First-principles data

amorphous Si2N2O with 1.7 × 10¹⁴ NH2/cm², 3.4 × 10¹⁴ OH/cm² and 3.4 × 10¹⁴ NH/cm², etch step (*O)SiF3 + HF(g) → *OH + SiF4(g) (HF breaking the last Si-O back bond, with a neighbouring group of the surface as the proton's relay; once the site has reacted with 2 HF; the site also has a dative bond to *NH2), reacting Si with initial Si–F 1.64, 1.64, 1.67 Å, Si–N 1.74 Å and Si–O 1.77 Å, 1.77 Å bond cleaved, 1.18 nm² supercell
functional: transition-state theory on RPBE//r2SCAN+rVV10
remark: r2SCAN+rVV10 missed its lab check on barriers; a higher saddle may lie on the way; its edge-sharing tetrahedra may be unusually reactive; one patch of a glass that a learned potential made; one site of one small amorphous model; other bonds change too; the reference surface relaxed to a lower form; the surface is metastable, as it has a lower form
log10 of the reaction rate per free site in s⁻¹ from the gas phase at 1 Torr and 250 °C: -8.5
log10 of the reaction rate per free site in s⁻¹ from the gas phase at 1 Torr and 600 °C: -4.2
log₁₀ of the surface reaction rate constant k (s⁻¹) from the adsorbed state at 25 °C: -10.8
log₁₀ of the surface reaction rate constant k (s⁻¹) from the adsorbed state at 250 °C: -0.9

aqueous oxidation of the Si-Si bond of SiH-Si at a corner of a ten-atom cage cut from silicon and capped with H, as on a (111) face (a cluster model of silicon) by H2SO5, concerted oxidation pathway, 3 extra explicit waters, 1 mol L⁻¹ pre-associated etchant
functional: ωB97M-V/SMD//B3LYP-D4
remark: this method missed its lab check
ΔE_elec of the reactant complex vs. separated reactants: -25.1 kJ mol⁻¹
electronic energy of the transition state relative to the separated reactants (2 Si-O bonds form, Si-Si breaks, O-O breaks and 2 H transfers): 92.9 kJ/mol
electronic energy change from the isolated reactants to the product complex: -506.6 kJ mol⁻¹

2H-MoS2 [P63/mmc], Nb on Mo's site next to interstitial H, 2H polytype, at the measured lattice, charge 0, atom: S with 2 Mo at 2.41 Å and 1 Nb at 2.43 Å, 2.4 Å from the defect
functional: r2SCAN
ground-state q_Bader(S): -0.69 e
change in S Bader charge relative to the perfect crystal: -0.07 e

TiN(111), with a full layer of NH in the places of the next N, C atom (in C2H6Al; bonded to 3 H and Al; one of 2 alike) of the adsorbed product of the step N-H* + AlMe3 → N-AlMe2* + CH4, coverage 1.08 per nm²
functional: RPBE ΔSCF on r2SCAN+rVV10 geometries
remark: not checked against measurements; an idealized termination; the product may have lower forms; the hole is probably overscreened in this small cell
C 1s CLS (reference: C bonded to 3 H and Al in TMAl gas, WF of the adsorbate-free surface added): -3.11 eV

α-cristobalite SiO2(101) with 4.9 single silanols per nm², loss peak (mostly the antisymmetric Si-O stretch of O bonded to two Si) in the infrared difference spectrum (after less before, reacting groups only, field normal to the surface, 20 cm-1 line width) of the step O-SiMe3* + SiH(NMe2)3 → O-SiH(NMe2)2* + SiMe3(NMe2) (earlier: SiMe3(NMe2) binds at O-H and loses NMe2 as HNMe2), 1.6 nm² cell
functional: r2SCAN+rVV10
remark: such values missed their lab check in r2SCAN+rVV10; the product may have lower forms
band position (harmonic approximation): 1084 cm^-1

nickel disilicide, large monolayer-high island on the (111) surface, fluorite structure, unreconstructed, 0 K Wulff shape from the A step (close-packed, square microfacet), the B step (close-packed, triangular microfacet) and the open step along [11-2]
functional: LDA on rescaled PBEsol geometries
remark: the same calculation in r2SCAN+rVV10 missed its lab check; not converged with the slab's thickness or the k-mesh
greatest island width divided by narrowest island width: 1.15
ratio of total A-step length to island perimeter, LA/L_tot: 0.0 %
B-step fraction of the island perimeter: 97 %
fraction of the island perimeter made up of open steps along [11-2]: 3 %

OOH on the (111) surface of rhodium precovered with 9.9 CO species per nm², surface cell area 1.01 nm²
functional: r2SCAN+rVV10//rev-vdW-DF2
remark: the same calculation in rev-vdW-DF2 missed its lab check on clean surfaces; an adsorbed state may be short-lived; the slab's lower magnetic state isn't used
E_f (vs. H2O(g), H2(g)): 3.43 eV

monolayer SnSiSSe adopting the SnS structure, with Si and Se located above Sn and S, uniform polarization reversal at fixed lattice
functional: LDA
remark: not checked against measurements
switching energy barrier: 46.44 meV per 4-atom cell

Sc-N bond breaking by HF2⁻(aq) in ScN modeled as a Sc(OH)2(H2O)-NHSc(OH)2(H2O) cluster, 3 additional explicit water molecules, 1 M etchant, pathway in which the metal first binds the incoming group
functional: r2SCAN-D4/SMD//B3LYP-D4
remark: this method missed its lab check; the change with temperature is unreliable; the metal has fewer neighbors than in many solids, so may react far more easily than its film; the metal may hold too few waters; ωB97M-V's barriers on metals are below measured ones; forms with a further bridge, which can be much lower, were left out
log₁₀(k_TST/s⁻¹) per bond (80 °C, [etchant] = 1 M): 7.8

zinc-blende gallium monoarsenide, substitutional Cu impurity at the Ga site, net magnetization 1 μB (q = -1), 0 μB (q = -2)
functional: HISS
ΔQ (-1/-2): 1.98 amu^½ Å
ΔR_max between charge states -1 and -2: 0.07 Å

Cl2 adsorbed on GaN(0001), with OH on three in four of the top Ga atoms and H2O on the rest, coverage 0.95 per nm², intact
functional: rev-vdW-DF2//r2SCAN+rVV10
remark: not checked against measurements; the slab has an unscreened polarization field; the surface is metastable, as it has a lower form
E_slab+ads − E_slab − E_ads,free: -0.42 eV

reaction Al(iPr-amd)Cl2* → Al(iPr-amd)Cl* + Cl* on Al/Cu-terminated θ-CuAl2(101), iPr-amd: N,N'-diisopropylacetamidinate
functional: RPBE//rev-vdW-DF2
remark: this method puts whole depositions too far uphill
surface reaction energy ΔE, each adsorbate in its own cell: -0.36 eV

amorphous InGaZnO_x (In/Ga/Zn molar ratio 1/3/2), H atom (of a hydroxyl; nearest O at 0.981 and 1.82 Å; its O has Ga at 1.83 Å (which has 4 O), Zn at 1.92 Å (4 O)) at interstitial H (charge +1; as a hydroxyl; nearest metals Ga at 2.4 Å, Zn at 2.6 Å, Ga at 2.7 Å, Ga at 2.9 Å and Zn at 3.0 Å)
functional: r2SCAN
remark: such values missed their lab check, which had only other elements; a learned potential made the glass
²H NMR quadrupolar coupling parameter C_Q: 0.241 MHz
asymmetry ηQ of the quadrupole coupling tensor: 0.09

chlorinated (110) face of rutile-phase TiO2 carrying 2.6 terminally bound and 2.6 bridge-bonded chlorine atoms per nm², etch step *TiCl2 + *O + HF(g) + H2O(g) → *TiCl2-F + *O-H + H2O(g), where F is shared with Ti (HF splitting its H-F bond over TiCl2 and O, with H2O as the proton's relay), site with one Ti having initial d(Ti–O) = 1.83, 1.84, 1.96, 2.01 Å and d(Ti–Cl) = 2.47, 2.50 Å, cell area 1.15 nm²
functional: r2SCAN+rVV10
remark: not checked against measurements; includes the strain of a crowded layer; other bonds change too; sensitive to the slab's thickness; the product isn't quite the equation's
net reaction energy including product desorption, relative to the separated reactants: -0.64 eV
ΔE_rxn (separated reactants → adsorbed products, before desorption): -1.51 eV
desorption energy (E_des) of the gas-phase product: 0.87 eV

AlN (wurtzite), B content 16.7% and Lu content 16.7% of cation sites, cell relaxed to zero stress, single Al32B8Lu8N48 SQS, all units switched together via the layered hexagonal phase
functional: HSE06 on r2SCAN+rVV10 geometries
theoretical VBM–CBM gap (at the transition state): 3.33 eV

O interstitial near the amorphous HfO2/amorphous InGa3Zn2O8 interface, a-HfO2, 0.7 Å from interface 1, 2 O (q = +2) or 2 Hf + 2 Zn (q = -2) neighbors, EF at a-InGa3Zn2O8 VBM, chemical potential from the O2 molecule
functional: r2SCAN
remark: one site in one model; includes a wider rearrangement of the stack; not converged with the cell's size; not checked against measurements
formation energy of the 0 charge state: 0.72 eV